Calculated properties

rhombohedral Rh₄CuAl₃ [R3̄m, No. 166], +1% uniaxial deformation along [11̄00] by PET-MAD-S 1.6 (machine-learned potential) → energy difference ΔE with respect to the unstrained lattice 1.104 meV/atom, uniaxial stress (tension positive) 2.611 GPa
cubic NbIrPb [F4̄3m, No. 216] by M06 → calculated E_g 1.98 eV
A-gadolinium oxide, +1.6% biaxial strain parallel to (112̄0), zero out-of-plane strain by HSE06 hybrid DFT (remark: doubtful: the k-points may have missed a band edge, or a crossing of bands) → calculated E_g 5.54 eV; vs lab value: unstrained Gd2O3 (bixbyite, Ia-3): band gap = 5.3 eV
HfSiO4 [F-43m], +2.4% uniaxial strain along [110], other dimensions held by r2SCAN meta-GGA → lowest q = 0 optical phonon frequency ν_opt (minus sign if imaginary) 94.40 cm^-1, ε_∞ (isotropic average) 2.159, isotropically averaged refractive index n(λ → ∞) 1.469; vs lab value: unstrained HfSiO4 (phase not stated): electronic permittivity = 3.8
orthorhombic Rh₅RuAl₆ [Cmmm, No. 65] by r2SCAN meta-GGA → bulk elastic modulus 217 GPa
orthorhombic Cu₂Bi₂HfO₄SeS [Cmcm, No. 63] by r2SCAN+rVV10 → calculated minimum direct band gap 1.012 eV
monoclinic Ga₄NP₂Sb [Pm, No. 6] by PET-MAD-S 1.6 (machine-learned potential) → average volume per atom 19.7 Å^3/atom
monoclinic ferrous pyrophosphate [C2/m, No. 12], -0.5% uniaxial deformation along [010] by r2SCAN meta-GGA → magnetization M 0.73 μ_B/atom